First-principles data

oxidation by H₂O₂ in the presence of F⁻ in water of the Si-C bond of Si(OH)F₂-CH₂SiH₃, a molecular model of SiC or SiCO, multi-step oxidation pathway, 3 extra explicit waters, 1 mol L⁻¹ pre-associated etchant by LC-ωPBE-D3(BJ)/SMD//B3LYP-D4 (remark: this method missed its lab check) => Gibbs free energy of the reactant complex relative to the separated reactants at 25 °C 11.4 kJ/mol, activation free energy from the separated reactants to the first transition state (Si–F bond formation) at 25 °C 28.7 kJ/mol, relative Gibbs energy of intermediate 1 (adduct, 25 °C, separated reactants = 0) 2.6 kJ/mol, ΔG(TS2) vs. separated reactants (Si–O formation, 3 H transfers, 25 °C) 69.3 kJ/mol, second-intermediate free energy referenced to the free reactants (adduct, 25 °C) 43.5 kJ/mol, Gibbs energy of the third transition state relative to the separated reactants (C-O forms, Si-C breaks, O-O breaks and H transfer, 25 °C) 147.3 kJ/mol
H₃PO₄-mediated Si–N bond cleavage in the SiF₃-NHSiH₃ cluster model of SiN_x in water, 1 explicit waters beyond the reactants, c(etchant) = 1 mol/L, associative by ωB97M-V/C-PCM//B3LYP-D4 (remark: this method missed its lab check) => Gibbs free energy of the reactant complex relative to the separated reactants at 25 °C 25.5 kJ/mol, activation free energy from the separated reactants to the first transition state (Si–O bond formation) at 25 °C 29.7 kJ/mol, relative Gibbs energy of intermediate 1 (adduct, 25 °C, separated reactants = 0) 10.1 kJ/mol, TS2 free energy referenced to the free reactants (H-transfer step, T = 25 °C) 27.1 kJ/mol, second-intermediate free energy referenced to the free reactants (adduct, 25 °C) -7.1 kJ/mol, Gibbs energy of the third activated complex (Si-O bond forming) minus the summed Gibbs energies of the individual reactants at 25 °C 6.4 kJ/mol